compound	space group	functional	calculated band gap [eV]
In6P2AsSb3	P3m1	r²SCAN0	0.56